SnCu₂Sr(10-10) (P6₃/mmc), 7.6 Å film
functional: rev-vdW-DF2
remark: doubtful
density of states within about 0.2 eV of the Fermi energy: 0.586 states/eV per atom

CuPS(010) (Pnma), 8.8 Å film
functional: r2SCAN
average nearest-neighbor distance: 2.146 Å
slab thickness between the outermost nuclei: 7.276 Å
minimum distance between any two atoms: 2.075 Å

Hf2TaMoSi2 (Pmn21), (100) surface, 3.5 Å film
functional: HSE06
density of states within about 0.2 eV of the Fermi energy: 0.628 states/eV per atom

Cd₆S₂SeTe₃ (P3m1), neutral S monovacancy (site 2 of 2), 36-atom cell, from the pure elements
functional: PBEsol
formation energy E_f: 2.6 eV

2H-WS₂ (P6₃/mmc)
functional: B3LYP
calculated maximum gap around the Fermi energy: 1.988 eV
calculated gap between the highest occupied and lowest unoccupied levels: 1.988 eV
experiment: band gap 1.4 eV (indirect, bulk)

ZrMg₆O₈ (Fm-3m), Se atom occupying an O lattice site (5-fold site), 1 in 32
functional: rMS-RPBEl
calculated maximum gap around the Fermi energy: 3.643 eV
calculated gap between the highest occupied and lowest unoccupied levels: 3.643 eV

W₃Nb₅ (Cmmm)
functional: HSE06
enthalpy of formation: 0.0 eV atom⁻¹

ordered PbSi₀.₅Ge₀.₅O₃ (Fm-3m)
functional: r2SCAN
polycrystalline transverse sound velocity: 3.644 km/s
Debye temperature from elastic constants: 545.4 K

AgNa₂PO₄(100) (I-42m), 12.1 Å film
functional: HSEsol
calculated energy band gap: 2.1 eV

Pb₂Si₂GeC₃ (Amm2)
functional: PET-MAD-S 1.6 (machine-learned potential)
cell volume per atom: 17 Å³ per atom

ordered YAs₀.₇₅Sb₀.₂₅ (Cmmm)
functional: mBEEF
density of states within about 0.4 eV of the Fermi energy: 0.093 states/eV per atom

Ga₃Fe (P4₂/mnm), Na atom occupying a Fe lattice site, 1 in 8
functional: PBEsol
remark: doubtful
ΔE_sub: 4.1 eV

SnIn₂Ag₈ (P-1), neutral In monovacancy, 33-atom cell
functional: HSE06
density of states within about 0.4 eV of the Fermi energy: 0.247 states/eV per atom

ordered Mg₀.₂Zn₀.₈Pt (P4/mmm)
functional: HSE06
remark: doubtful: it includes the strain energy of another functional's geometry
enthalpy of formation: -0.8 eV atom⁻¹

PtTl₂Cl₆ (Fm-3m), Te atom occupying a Cl lattice site, 1 in 24
functional: GAM
calculated gap between the highest occupied and lowest unoccupied levels: 0.075 eV

In₅Pt (Fmmm), Sn atom occupying an In lattice site (site 2 of 3), 1 in 20
functional: PBEsol
a: 9.893 Å
unit-cell edge length b: 9.901 Å
unit cell dimension c: 11.12 Å
avg. dopant–NN distance (9 neighbors): 3.091 Å
relative change in mean atomic volume: 0.236 %